Computed values

Calculations on In2AlGaAs2Sb2 (Pm) (+1.5% biaxial strain in the (001) plane) with HSE06 hybrid DFT yield a calculated energy gap of 0.43 eV.